compound; theory; remark; vibrational specific heat (harmonic, T = 100 K) [J/(g K)]; vibrational specific heat (harmonic, T = 150 K) [J/(g K)]; vibrational specific heat (harmonic, T = 200 K) [J/(g K)]; vibrational specific heat (harmonic, T = 250 K) [J/(g K)]; vibrational specific heat (harmonic, T = 300 K) [J/(g K)]; vibrational specific heat (harmonic, T = 400 K) [J/(g K)]
a-Sb₆₀S₄₀ (at.%); r2SCAN+rVV10; a learned potential made the glass; 0.202; 0.240; 0.259; 0.269; 0.275; 0.281
a-C₉₁H₉ (3.464 g/cc); r2SCAN+rVV10; "a learned potential made the glass; the glass is under strong stress"; 0.0329; 0.111; 0.234; 0.386; 0.553; 0.880